Calculations on one He atom in amorphous-phase TiO<sub>2</sub> with transition-state theory on r²SCAN on r²SCAN+rVV10 geometries (remark: not checked against measurements; a learned potential made the glass; uncertain by an order of magnitude or more; a real film may be far more permeable; in some cells what the saddle joins is unconfirmed, or the barrier is only a lower bound for its path) yield a log10 of the permeation coefficient in mol/(m·s·Pa) (low-pressure limit, 25 °C, median of 5 cells) of -36.7, a log10 of the permeation coefficient in mol/(m·s·Pa) (low-pressure limit, 200 °C, median of 5 cells) of -28.0 and a log10 of the permeation coefficient in mol/(m·s·Pa) (low-pressure limit, 400 °C, median of 5 cells) of -23.6. Calculations on a nearest-neighbor Zn<sub>Ga</sub>–H<sub>i</sub> pair in InGaZnO<sub>4</sub> [P2/m] (Ga and Zn ordered in rows, charge 0) with r2SCAN meta-GGA (remark: such values missed their lab check) yield a defect-induced change in the 1s binding energy of one oxygen atom 4.9 Å from the center of the defect (initial-state model, relative to the perfect crystal) of -0.17 eV and a defect-induced change in the 1s binding energy of one oxygen atom 5.1 Å from the center of the defect (initial-state model, relative to the perfect crystal) of 0.19 eV. Calculations on a nearest-neighbor C<sub>Si</sub>–Ge<sub>Si</sub> pair in alpha-quartz SiO<sub>2</sub> (charge +1, C1 symmetry) with r2SCAN meta-GGA yield a ⟨d(C–O)⟩ over 3 O neighbors of the defect C of 1.282 Å and a total spin magnetic moment of 1 μ_B. Calculations on a nearest-neighbor Al<sub>Si</sub>–B<sub>Si</sub> pair in beta-SiC (3C polytype, charge 0, Cs symmetry, local vibrational mode: the only one, mostly of atoms other than the defect's B, in a phonon gap) with RPBE at r²SCAN's lattice (remark: its lab check passed, but had no case like this) yield a mode frequency (harmonic) of 701 cm⁻¹. Calculations on a C atom (bonded to 3 H and C) of intact adsorbed BuOH on Mo(110), with half a layer of O in threefold hollows (2×1) (coverage 0.89 per nm²) with PBEsol ΔSCF on r²SCAN+rVV10 geometries (remark: not checked against measurements; the hole is probably overscreened in this small cell) yield a core-level C 1s binding-energy shift (relative to C bonded to 3 H and C in gaseous BuOH, after adding the adsorbate-free surface's work function) of -0.25 eV. Calculations on the dissociation of adsorbed CH<sub>3</sub>CH<sub>2</sub>C(O)CHCHCHCH into adsorbed CH<sub>3</sub>CHC(O)CHCHCHCH and H on Ni(111) with harmonic transition-state theory on RPBE//rev-vdW-DF2 (remark: close to its periodic image, so may depend on the cell's size) yield a log10 k<sub>b</sub> (s⁻¹ per site, unit coverages) at 300 °C of 8.7. With optB88-vdW//rev-vdW-DF2, we obtain for the reaction Ir(CH3C(O)CHC(CH2)O)* → Ir* + CH3C(O)CHC(CH2)O* on Si-terminated IrSi(011) (axes b < a < c) (remark: the same calculation in rev-vdW-DF2 missed its lab check; the surface itself rearranges; the barrier may be too low, as DFT didn't follow the whole path; DFT didn't follow the whole path) a forward barrier E<sub>a</sub>,fwd, referenced to the adsorbed reactant of 0.88 eV. With ωB97M-V/SMD//B3LYP-D4 with 12 explicit outer waters and a learned potential's vibrations, we obtain for the aqueous conversion of [Ta(C4H3O6)(OH)3]⁻ (octahedral, singlet, ligand bound by 1 alcohol O and 2 carboxyl O, protonated at alcohol O) to [Ta(C4H4O6)(OH)4]⁻ (octahedral, singlet, ligand bound by 1 alcohol O and 1 carboxyl O, protonated at alcohol O and carboxyl O) (balanced by liquid water; ligand, in any protonation state: L-tartrate) (remark: not checked against measurements; unsure by about 10 kJ/mol) a Gibbs energy change under standard-state conditions at 25 °C of 19.0 kJ/mol. With one-shot HSE06 on r²SCAN+rVV10 orbitals and geometries, we obtain for an unsupported (010) nanosheet comprising 6 cationic layers of m-ZrO<sub>2</sub> (P21/c) (with 3 H2O taken up on each face per 27 Å² cell) (remark: not checked against measurements) an E<sub>form</sub> from bulk monoclinic P21/c and free molecular H<sub>2</sub>O at 0 K of -105.5 meV per cation. Calculations on the reaction O-H* + HfCl4 → O-HfCl3* + HCl at a full inhibitor layer of aniline (bound by aniline + OH* → C6H6N* + H2O; 2.7 per nm²) on amorphous MoO3 with 4.1 OH per nm² (a model of molybdenum's native oxide) (1.46 nm² cell, gas at 10 Pa) with transition-state theory on r²SCAN+rVV10 (remark: not checked against measurements; from a constrained structure, not a true saddle; one patch of a glass that a learned potential made; with estimated vibrations) yield an Arrhenius activation energy E<sub>a</sub> with the adsorbed state as initial state, T = 250 °C of 0.44 eV, a log10 of the frequency factor for reaction of the adsorbed molecule in s⁻¹ at 250 °C of 13.1, a log10 of the rate constant from the adsorbed state in s⁻¹ at 250 °C of 8.9 and a decadic logarithm of the reaction probability per incident molecule at 250 °C of 0.0. Calculations on the reaction SiOC(CH3)(CHC(CH3)(O))* → acac* + Si* on Si-terminated NiSi2(111) (acac: acetylacetonate) with rev-vdW-DF2 (remark: not checked against measurements) yield a ΔE<sub>rxn</sub> (species adsorbed separately) of 0.24 eV. Calculations on a 3-layer stack of BN in Ab Ca Ab stacking (sites lettered from the bottom, anions in capitals) with rev-vdW-DF2 with spin-orbit coupling (remark: not checked against measurements) yield a VB maximum position w.r.t. the vacuum above the slab (at 0.95 of the Γ→K segment) of -5.948 eV, a layer 1 contribution to the VBM (layers counted from the bottom) of 10 %, a layer 2 contribution to the VBM (layers counted from the bottom) of 79 %, a layer 3 contribution to the VBM (layers counted from the bottom) of 10 %, a CBM energy at the M point referenced to the top-surface vacuum level of -1.548 eV and a layer-resolved CBM weight (layer 1, numbered bottom to top) of 29 %. With r²SCAN+rVV10, we obtain for GaN (wurtzite), Ca content 8.33% and Zr content 8.33% of cation sites (stress-free, one quasi-random Ga40Ca4Zr4N48 cell) a mean q<sub>B</sub>(Ga) of 1.65 e, a mean q<sub>B</sub>(Ca) of 1.46 e, a mean q<sub>B</sub>(Zr) of 2.31 e and a mean q<sub>B</sub>(N) of -1.69 e. With PBEsol ΔSCF on r²SCAN+rVV10 geometries, we obtain for a C atom (bonded to H and 2 C, and to Ru of the surface; one of 5 alike) of intact adsorbed benzaldehyde on bare Ru(0001) slab (coverage 0.99 per nm²) (remark: not checked against measurements) a core-level C 1s binding-energy shift (relative to C bonded to H and 2 C in gaseous benzaldehyde, 1.39 and 1.39 Å from its heavy neighbours, after adding the adsorbate-free surface's work function) of -1.29 eV. Calculations on a nearest-neighbor As<sub>C</sub>–O<sub>C</sub> pair in diamond (C) (in its lowest form at each charge) with HSE06 hybrid DFT (remark: the pair may not be bound; a charge isn't stable at this strain) yield a ΔE<sub>f</sub> at -2% biaxial strain in the (001) plane, lowest-energy defect orientation, q = +2, E<sub>F</sub> = E<sub>VBM</sub> of 1405 meV and a ΔE<sub>f</sub> at +2% biaxial strain in the (001) plane, lowest-energy defect orientation, q = +2, E<sub>F</sub> = E<sub>VBM</sub> of -947 meV. With HSE06 on r²SCAN geometries, we obtain for an O atom (bonded to 2 In and 1 Ga; 3.33 Å from the defect) at interstitial H (charge -1; as H on metal; nearest metals Zn at 1.6 Å, Zn at 1.9 Å, Zn at 2.8 Å, Zn at 3.0 Å and In at 3.1 Å) in In-Ga-Zn oxide (amorphous, 2:1:3 metal atomic ratio) (remark: such values missed their lab check; a learned potential made the glass; the structure isn't a minimum in HSE06; usually not the lowest form at this charge) a nuclear quadrupole coupling constant C_Q of ¹⁷O of 5.18 MHz.